{"compound": "PF3 on the Co/Si-terminated CoSi(100) surface at an initial Si adatom coverage of 15.4 nm⁻²", "system": "1.17 nm² surface supercell", "method": "rev-vdW-DF2", "remark": "this method missed its lab check on clean surfaces", "adsorption energy ΔE_ads (exothermic negative) [eV]": -0.32, "ΔΔE_ads vs. clean surface (positive = weaker binding) [eV]": 1.54}
{"compound": "Ru (0001), bare", "system": "reaction Ti(NMe2)4 → C8H23N4Ti* + H* (by C-H scission; Ti(NMe2)4 = tetrakis(dimethylamido)titanium), 1.01 nm² surface unit cell", "method": "r2SCAN+rVV10", "remark": "not checked against measurements", "reaction energy to the adsorbed products, relative to the separated reactants [eV]": -4.35}
{"compound": "transition state of the gas-phase abstraction Ni(tmeda)Cl2 + H → Ni(CH3N(CH2)CH2CH2N(CH3)CH3)Cl2 + H2", "system": "doublet path; tmeda: tetramethylethylenediamine", "method": "ωB97X-D3(BJ)", "remark": "spin-contaminated", "bond-breaking C···H distance [Å]": 1.47, "bond order (Mayer) of the C–H bond undergoing cleavage": 0.35, "forming H-H bond distance [Å]": 1.02, "Mayer bond order for the newly forming hydrogen–hydrogen bond": 0.38}
{"compound": "the gas-phase reaction YMe3 → YMe2 + Me", "method": "ωB97M-V//PBE0-D3(BJ)", "remark": "not checked against measurements", "enthalpy of bond dissociation at 298 K [kJ mol⁻¹]": 280.5, "ΔG_r at 298 K and 1 bar [kJ mol⁻¹]": 239, "ΔG_r at 500 K and 1 bar [kJ mol⁻¹]": 209, "ΔG_r at 700 K and 1 bar [kJ mol⁻¹]": 180}
{"compound": "(101) surface of α-cristobalite SiO2 with a single-silanol density of 4.9 nm⁻²", "system": "N atom (in C4H12N, which has no bond to the surface; bonded to 2 H and 2 C; donating 2 H bonds to O) of reacted HNEt2 (turned into C4H12N (with H from the slab, with no bond to the surface)), adsorbed at a surface density of 0.61 × 10¹⁴ per cm²", "method": "HSE06 ΔSCF on r2SCAN+rVV10 geometries", "remark": "not checked against measurements; other products may be lower", "core-level N 1s binding-energy shift (relative to N bonded to H and 2 C in gaseous HNEt2) [eV]": 2.36}
{"compound": "Ti substituting for Al at the 180° domain wall on (11-20) in wurtzite AlN", "system": "armchair IDB, q = +1, 1 defect per 107 Å² of wall, rigid planar wall motion", "method": "HSE06 on r2SCAN+rVV10 geometries", "remark": "not checked against measurements", "domain-wall motion barrier without the defect, for the same wall area [eV]": 2.017}
{"compound": "iPrOH adsorbed on bare Ti(0001)", "system": "coverage 0.84 per nm², reacted: split into C3H7O (on Ti) and H (on Ti), 1 O-H bond opened", "method": "rev-vdW-DF2", "remark": "the same calculation in r2SCAN+rVV10 missed its lab check; the program warned about an electronic state; other products may be lower", "E_ads for reactive adsorption from the gas phase (negative if exothermic) [eV]": -3.82}
{"compound": "a-InGaZnO4 obtained at a quenching rate of 3 K ps⁻¹", "system": "O atom (bonded to 1 In, 1 Ga and 1 Zn; 2.71 Å from the defect) at an O vacancy holding one H (charge -1; as H on metal; the missing O was bonded to 1 In, 1 Ga and 2 Zn; nearest metals Zn at 1.6 Å, Zn at 1.9 Å, Ga at 2.2 Å, In at 2.6 Å and Ga at 3.0 Å)", "method": "r2SCAN", "remark": "not checked against measurements; a learned potential made the glass; metals trap two of the electrons, and in HSE06 such forms are almost never as stable as charge +1; without the cell's charged background, about 0.2 eV higher per unit of positive charge; with the core hole its sign may differ", "initial-state chemical shift of the O 1s binding energy from its mean in the defect-free film [eV]": -0.30, "O 1s BE shift (initial state only, same atom, defective minus pristine) [eV]": -0.01}
{"compound": "4H-SiC", "system": "C-site Y (Y_C), 4H structure, yttrium shifted off the quasicubic carbon site to an interstitial-like position next to the vacancy, 1×10²⁰ defects per cm³ in the +3 charge state, ignoring scattering by free carriers", "method": "PBEsol (partly with r2SCAN force constants) + T-matrix and Boltzmann transport", "remark": "the same calculation in r2SCAN missed its lab check on dopants that give free carriers; from a small supercell, whose images affect the defect strongly; sensitive to a small gap between the defect's levels", "mean rate of pure mass-difference scattering of phonons by defects at 2 THz [ns⁻¹]": 0.76, "mean rate of pure mass-difference scattering of phonons by defects at 3 THz [ns⁻¹]": 5.4, "mean rate of pure mass-difference scattering of phonons by defects at 4 THz [ns⁻¹]": 32, "mean rate of pure mass-difference scattering of phonons by defects at 6 THz [ns⁻¹]": 310, "mean rate of pure mass-difference scattering of phonons by defects at 8 THz [ns⁻¹]": 79, "mean rate of pure mass-difference scattering of phonons by defects at 12 THz [ns⁻¹]": 71}
{"compound": "Sb–Xe pair (neutral atoms, isolated)", "system": "lowest state found, referenced to the free atoms", "method": "scalar-relativistic MP2", "remark": "not checked against measurements", "E_int at R = 3.75 Å [eV]": 0.044, "E_int at R = 4 Å [eV]": 0.000}
{"compound": "CHCHCHCCO adsorbed on Cu(111)", "method": "RPBE//rev-vdW-DF2", "remark": "the same calculation in rev-vdW-DF2 missed its lab check", "formation energy referenced to gas-phase CH4, H2O and H2 [eV]": 9.77}
{"compound": "bcc W asymmetric Σ75 (3 -4 0)/(2 -11 10) GB, 52.2° misorientation, with interstitial C", "system": "rank 70 among 135 sites, lowest MLIP energy first, solute density 0.66 nm⁻²", "method": "LAK + Landauer transport", "remark": "the same calculation in r2SCAN missed its lab check on pure metals' clean boundaries", "Δγ_GB (specific resistance change from the clean GB) [fΩ m²]": 0.060, "resistance–area product (RA) [fΩ m²]": 2.07, "electron reflection coefficient R (mean), (3 -4 0) side incidence [%]": 59.6, "electron reflection coefficient R (mean), (2 -11 10) side incidence [%]": 59.3, "ballistic Landauer conductance per unit area [×10¹⁵ S/m²]": 0.2873}
{"compound": "amorphous In-Ga-O with In:Ga = 1:2", "system": "Ga atom (bonded to 4 O at 1.82 to 1.84 Å), defect-free quenched configuration #1", "method": "LAK on r2SCAN geometries", "remark": "such values missed their lab check; a learned potential made the glass", "⁷¹Ga quadrupolar coupling constant C_Q [MHz]": -12.7}
{"compound": "gaseous InH3(PH3)", "system": "name: trihydrido(phosphine)indium", "method": "ωB97M-V//ωB97X-D3(BJ)", "remark": "not checked against measurements", "IE_v [eV]": 9.86, "first adiabatic ionization energy (cation fragmented but still loosely held together) [eV]": 7.45, "adiabatic electron affinity (anion is a weakly bound complex of fragments) [eV]": 0.27, "VDE of the anionic complex of weakly interacting fragments [eV]": 1.27}
{"compound": "gas-phase dissociative ionization e⁻ + ZrCpCl3 → ZrCpCl2⁺ + Cl + 2 e⁻", "method": "PBE0-D3(BJ)//ωB97X-D3(BJ)", "remark": "not checked against measurements", "0 K thermochemical limit for the reaction [eV]": 11.55}
{"compound": "otherwise H-terminated Ge(001)-(2×1)", "system": "reaction H2Se(g) → SeH* + H* (dissociative adsorption) at the two atoms of one dimer (bare Ge and bare Ge), surface cell area 2.56 nm²", "method": "HSE06-D3(BJ)//r2SCAN+rVV10 with a ωB97M-V cluster correction", "remark": "r2SCAN+rVV10 missed its lab check on barriers", "activation energy from the adsorbed state [eV]": 0.31, "apparent barrier referenced to separated reactants [eV]": -0.45, "activation energy for the back reaction [eV]": 1.70}
{"compound": "IrH(PF3)3* → IrH(PF3)2* + PF3* on Al/Ir-terminated IrAl(110)", "method": "rev-vdW-DF2", "remark": "the barrier may be too low, as DFT didn't follow the whole path", "stretched Ir-P bond length in the TS geometry (bond breaking) [Å]": 2.91, "abs(ν_imag) at the TS, rigid slab [cm⁻¹]": 41, "transition-state net Bader charge of the adsorbate [e]": -0.59, "ZPE(TS) − ZPE(reactant state) [eV]": -0.01}
{"compound": "second transition state in the aqueous cleavage of the Si-O bond of Si(CH3)2(OH)-OH (a cluster model of a low-k organosilicate) by HF", "system": "3 further explicit waters, etchant at 1 mol/L, associative path; at this point: Si-O breaks and 2 H transfers", "method": "B3LYP-D4/C-PCM", "Si–O distance to the leaving group [Å]": 1.851, "imaginary-mode frequency ν_i (magnitude) [cm⁻¹]": 738}
{"compound": "2H-WSe2", "space_group": "P63/mmc", "system": "C on Se's site", "method": "r2SCAN+rVV10 with HSE06 band edges", "remark": "a further charge may be stable", "highest stable charge state [e]": 0.00, "minimum stable charge q_min [e]": -1}
{"compound": "MoSi2-type Zr2Pd", "system": "at the r2SCAN equilibrium geometry", "method": "r2SCAN + SOC + Boltzmann transport with a constant mean free path", "remark": "not checked against measurements", "transverse Lorentz-force magnetoresistance Δρ/ρ (mean over three axes, B × MFP = 100 T nm) [%]": 0.64, "transverse Lorentz-force magnetoresistance Δρ/ρ (mean over three axes, B × MFP = 1000 T nm) [%]": 24, "longitudinal orbital magnetoresistance Δρ/ρ at Bℓ = 100 T nm, averaged over three axes [%]": 0.32, "longitudinal orbital magnetoresistance Δρ/ρ at Bℓ = 1000 T nm, averaged over three axes [%]": 13}
{"compound": "MoO2Cl2 on C2H5/Mo(110) at a precoverage of 3.6 C2H5/nm²", "system": "1.12 nm² surface supercell", "method": "optB88-vdW//rev-vdW-DF2", "remark": "the same calculation in rev-vdW-DF2 missed its lab check on clean surfaces; it may split as it lands", "adsorption energy ΔE_ads (exothermic negative) [eV]": -4.60, "ΔΔE_ads vs. clean surface (positive = weaker binding) [eV]": 0.34}
{"compound": "(2×1) reconstruction of clean Si(001)", "system": "band of the antisymmetric C-H stretch of CH3 bonded to Si (2 modes per cell) at the reacting site after the step SiH3CH3(g) → SiH2CH3* + H* (at the two atoms of one dimer (bare Si and bare Ge)), 2.4 nm² supercell", "method": "PBEsol", "remark": "not checked against measurements; the product may have lower forms; rough, from few k-points", "infrared band strength per cell, summed over the two in-plane axes [km/mol]": 2.0}
{"compound": "amorphous Ga-Zn oxide (Ga:Zn = 1:1)", "system": "O atom (neighbours Ga at 1.92 Å (which has 4 O), Ga at 1.96 Å (3 O), Zn at 1.97 Å (4 O), Zn at 2.07 Å (4 O); 3.31 Å from the defect) at an O vacancy (charge +1; the missing O was bonded to 2 Ga and 1 Zn; nearest metals Ga at 1.9 Å, Zn at 1.9 Å, Ga at 2.5 Å, Zn at 3.0 Å and Ga at 3.4 Å)", "method": "HSE06 on r2SCAN geometries", "remark": "a learned potential made the glass; this form is never the stable one in HSE06", "s-orbital spin population in the atom's PAW sphere [electrons]": 0.007, "p-orbital spin population in the atom's PAW sphere [electrons]": 0.050}
{"compound": "gaseous Ta(O)Me2", "system": "name: dimethyloxotantalum", "method": "binary-encounter-Bethe (BEB) theory on Hartree-Fock orbitals with an ωB97M-V threshold", "remark": "not checked against measurements; Hartree-Fock's electronic state may differ from DFT's", "total cross section for ionization by electron impact at 50 eV [Å²]": 11.1, "total cross section for ionization by electron impact at 70 eV [Å²]": 11.8, "total cross section for ionization by electron impact at 100 eV [Å²]": 11.6, "total cross section for ionization by electron impact at 200 eV [Å²]": 9.29, "total cross section for ionization by electron impact at 500 eV [Å²]": 5.51, "total cross section for ionization by electron impact at 1000 eV [Å²]": 3.35}